According to LDA, BaTaNO2 in P4/mmm, tetragonal has a C44 of 128.5 GPa, a Poisson's ratio (Voigt–Reuss–Hill average) of 0.233, a v_L (polycrystal) of 6.672 km s⁻¹, a polycrystalline shear wave velocity of 3.936 km s⁻¹ and a Debye temperature (elastic) of 547.5 K.

At the SevenNet-l3i5 (machine-learned potential) level, RuTi2O6 in P312 shows a C44 of 81.78 GPa, a Poisson's ratio (Voigt–Reuss–Hill average) of 0.355, a v_L (polycrystal) of 7.704 km s⁻¹, a polycrystalline shear wave velocity of 3.650 km s⁻¹ and a Debye temperature (elastic) of 558.0 K.

According to r2SCAN, MnNi3 in P6_3/mmc, hexagonal (remark: doubtful) has a C44 of 68.93 GPa, a Poisson's ratio (Voigt–Reuss–Hill average) of 0.309, a v_L (polycrystal) of 5.757 km s⁻¹, a polycrystalline shear wave velocity of 3.026 km s⁻¹ and a Debye temperature (elastic) of 449.4 K.

According to PBEsol, Mn2Zr2CSi2 in I4/mmm, tetragonal has a C44 of 84.74 GPa, a Poisson's ratio (Voigt–Reuss–Hill average) of 0.244, a v_L (polycrystal) of 7.469 km s⁻¹, a polycrystalline shear wave velocity of 4.348 km s⁻¹ and a Debye temperature (elastic) of 601.8 K.

According to MACE-MPA-0 (machine-learned potential), Ti2TaOs in P4/mmm, tetragonal has a C44 of 82.87 GPa, a Poisson's ratio (Voigt–Reuss–Hill average) of 0.331, a v_L (polycrystal) of 4.838 km s⁻¹, a polycrystalline shear wave velocity of 2.430 km s⁻¹ and a Debye temperature (elastic) of 321.6 K.

At the MACE-MPA-0 (machine-learned potential) level, CuGeO3 in R3c, rhombohedral shows a C44 of 42.27 GPa, a Poisson's ratio (Voigt–Reuss–Hill average) of 0.355, a v_L (polycrystal) of 6.410 km s⁻¹, a polycrystalline shear wave velocity of 3.039 km s⁻¹ and a Debye temperature (elastic) of 473.2 K.

At the SevenNet-0 (machine-learned potential) level, Sc2Pd3Ag in P4mm shows a C44 of 30.57 GPa and a Poisson's ratio (Voigt–Reuss–Hill average) of 0.414.

At the PET-OMat-S (machine-learned potential) level, V3Mn2Al in P4/mmm, tetragonal shows a C44 of 87.44 GPa, a Poisson's ratio (Voigt–Reuss–Hill average) of 0.309, a v_L (polycrystal) of 6.659 km s⁻¹, a polycrystalline shear wave velocity of 3.502 km s⁻¹ and a Debye temperature (elastic) of 500.0 K.

According to PET-OMAD-S+D3(BJ) (machine-learned potential), BiGaSeO6 in P312, trigonal (lattice fixed to that of BiGaTeO6) has a C44 of 56.19 GPa, a Poisson's ratio (Voigt–Reuss–Hill average) of 0.265, a v_L (polycrystal) of 5.157 km s⁻¹, a polycrystalline shear wave velocity of 2.916 km s⁻¹ and a Debye temperature (elastic) of 411.8 K.

At the PET-OMat-S+D3(BJ) (machine-learned potential) level, Cd3Hg3SSe5 in P3m1 shows a C44 of 11.83 GPa, a Poisson's ratio (Voigt–Reuss–Hill average) of 0.374, a v_L (polycrystal) of 3.189 km s⁻¹, a polycrystalline shear wave velocity of 1.430 km s⁻¹ and a Debye temperature (elastic) of 157.1 K.

According to PET-OMAD-S (machine-learned potential), Ag2InBS4 in I-4, tetragonal has a C44 of 22.51 GPa, a Poisson's ratio (Voigt–Reuss–Hill average) of 0.376, a v_L (polycrystal) of 4.569 km s⁻¹, a polycrystalline shear wave velocity of 2.039 km s⁻¹ and a Debye temperature (elastic) of 254.0 K.

At the PBEsol level, As4GeS8 in F-43m, cubic shows a C44 of 11.22 GPa, a median optical transition energy of 3.445 eV, a Poisson's ratio (Voigt–Reuss–Hill average) of 0.399, a v_L (polycrystal) of 3.997 km s⁻¹, a polycrystalline shear wave velocity of 1.639 km s⁻¹ and a Debye temperature (elastic) of 197.2 K.

At the r2SCAN level, Mg2SiSe4 in Fd-3m shows a C44 of 43.29 GPa, a Poisson's ratio (Voigt–Reuss–Hill average) of 0.275, a v_L (polycrystal) of 5.213 km s⁻¹, a polycrystalline shear wave velocity of 2.906 km s⁻¹ and a Debye temperature (elastic) of 343.3 K.

According to LDA, HfAuAg in I4mm has a C44 of 77.51 GPa.

At the PBEsol level, LiMgPdPb in F-43m, cubic shows a C44 of 51.15 GPa, a Poisson's ratio (Voigt–Reuss–Hill average) of 0.315, a v_L (polycrystal) of 3.667 km s⁻¹, a polycrystalline shear wave velocity of 1.907 km s⁻¹ and a Debye temperature (elastic) of 243.7 K.

According to PET-MAD-S 1.6 (machine-learned potential), ordered Hg0.2Zn0.8S0.2Se0.8 in R3m, rhombohedral has a C44 of 22.97 GPa, a Poisson's ratio (Voigt–Reuss–Hill average) of 0.308, a v_L (polycrystal) of 4.037 km s⁻¹, a polycrystalline shear wave velocity of 2.127 km s⁻¹ and a Debye temperature (elastic) of 247.7 K.

According to PBEsol, Au7Ni2 in P-31m, trigonal has a C44 of 36.77 GPa, a Poisson's ratio (Voigt–Reuss–Hill average) of 0.408, a v_L (polycrystal) of 3.601 km s⁻¹, a polycrystalline shear wave velocity of 1.419 km s⁻¹ and a Debye temperature (elastic) of 191.3 K.

At the SevenNet-l3i5 (machine-learned potential) level, UWN4 in P4/mmm, tetragonal (remark: doubtful: the cell is unstable against strain in DFT) shows a C44 of 21.07 GPa, a Poisson's ratio (Voigt–Reuss–Hill average) of 0.422, a v_L (polycrystal) of 5.443 km s⁻¹, a polycrystalline shear wave velocity of 2.000 km s⁻¹ and a Debye temperature (elastic) of 303.3 K.

According to MACE-MPA-0 (machine-learned potential), Fe6BGe2 in P-62m, hexagonal has a C44 of 101.9 GPa, a Poisson's ratio (Voigt–Reuss–Hill average) of 0.310, a v_L (polycrystal) of 5.529 km s⁻¹, a polycrystalline shear wave velocity of 2.898 km s⁻¹ and a Debye temperature (elastic) of 431.3 K.

According to PET-OMAD-S (machine-learned potential), W4IrRhAl6 in P-3m1, trigonal has a C44 of 119.3 GPa, a Poisson's ratio (Voigt–Reuss–Hill average) of 0.235, a v_L (polycrystal) of 5.823 km s⁻¹, a polycrystalline shear wave velocity of 3.425 km s⁻¹ and a Debye temperature (elastic) of 466.1 K.

According to PET-OMat-S (machine-learned potential), Fe4NiGa2 in R-3m, rhombohedral has a C44 of 56.83 GPa, a Poisson's ratio (Voigt–Reuss–Hill average) of 0.310, a v_L (polycrystal) of 5.293 km s⁻¹, a polycrystalline shear wave velocity of 2.779 km s⁻¹ and a Debye temperature (elastic) of 403.6 K.

At the PET-OMat-S (machine-learned potential) level, V5W2 in I4/mmm, tetragonal shows a C44 of 10.59 GPa and a Poisson's ratio (Voigt–Reuss–Hill average) of 0.428.

At the HSE06 level, Sc2RhCu in Fm-3m, cubic shows a C44 of 44.00 GPa, a Poisson's ratio (Voigt–Reuss–Hill average) of 0.343, a v_L (polycrystal) of 5.231 km s⁻¹, a polycrystalline shear wave velocity of 2.558 km s⁻¹ and a Debye temperature (elastic) of 333.2 K.

According to PET-OMat-S (machine-learned potential), HgCd6S7 in R3m, rhombohedral has a C44 of 15.49 GPa, a Poisson's ratio (Voigt–Reuss–Hill average) of 0.349, a v_L (polycrystal) of 3.924 km s⁻¹, a polycrystalline shear wave velocity of 1.890 km s⁻¹ and a Debye temperature (elastic) of 212.8 K.